Computed values

At the r2SCAN molecular dynamics level, the recoil ejection of Cl from the surface of OH/H-terminated Si(100)-(2×1) (one of each per dimer, all OH on the same side of the row) after replacement of 0.8 OH per nm² by Cl (one trajectory with 4.953 eV imparted along the outward normal to Cl lying 0.14 Å below the uppermost atom and held to the surface by 1 Cl-Si bond, 1.18 nm² surface cell at 0 K) shows a sphere-integrated magnetic moment on the Cl after 10.3 fs of 0.00 μB, a sphere-integrated magnetic moment on the Cl after 22.3 fs of 0.00 μB, a sphere-integrated magnetic moment on the Cl after 35.8 fs of 0.00 μB, a sphere-integrated magnetic moment on the Cl after 53.8 fs of 0.00 μB and a sphere-integrated magnetic moment on the Cl after 74.8 fs of 0.42 μB.